Calculated properties

PBE predicts that Sc2TaNbO8 (space group C2) has a reciprocal of the direction-averaged inverse hole effective mass of 2.396 m₀. PET-OMat-S (machine-learned potential) gives Fe2Mn (space group P-3m1) (remark: not the ground state) an E_f of 0.1 eV/atom.